Formula & Space group & Theory & net spin moment [μB per atom] \\
\hline
PdAu2 & Immm, no. 71 & DFT (r2SCAN) & 0.00 \\